Simulation summary

oxygen vacancy close to the interface between amorphous Al2O3 and (-201) β-Ga2O3, 1.4 Å into the amorphous Al2O3 from interface 1, total charge +2, reaction: H in the O vacancy + H on a nearby anion → the vacancy + H2; HSE06 + transition-state theory with a kT/h prefactor (remark: one path at one site in one model; not checked against measurements); log10 of the zero-point-corrected forward rate per second (at 125 °C) -1.2; log10 of the zero-point-corrected forward rate per second (at 400 °C) 4.8; log10 of the zero-point-corrected reverse rate per second (at 125 °C) 6.4; log10 of the zero-point-corrected reverse rate per second (at 400 °C) 9.3
alpha-quartz germania, Y_Ge-Y_Ge associate, charge -1, spin 1/2, about C1 symmetry, nucleus: O with 2 Ge at 1.77 to 1.93 Å and 1 Y at 2.37 Å, part of the defect, 2.42 Å from the atom with the most spin; DD-PBE0 on HSE06 geometries (remark: this charge is never the stable one); isotropic ¹⁷O hyperfine coupling a -9.62 MHz; axial ¹⁷O hyperfine coupling b (A∥ = a + 2b) -9.13 MHz; net spin on the atom (in its Voronoi cell) 0.046 electrons
2H-MoTe2 (P63/mmc), Fe on Mo's site; r2SCAN+rVV10 with HSE06 band edges (remark: this method missed its lab check on levels); zero phonon line (hole capture at charge -1) 0.76 eV; relaxation energy (hole capture at charge -1) 0.04 eV; emission width at 300 K (hole capture at charge -1) 0.10 eV
MoI4* → MoI3* + I* on H-precovered, Si-terminated Mo3Si(110) (14.8 H/nm²), 1.35 nm² of surface per periodic cell; harmonic transition-state theory on RPBE//rev-vdW-DF2 (remark: the layer rearranges into a higher form than its reference, and a lower one may exist; may be too fast, as any rise to the separated fragments isn't counted); log10 of the reaction probability per collision from the gas (300 °C, if the layer doesn't block it) -1.9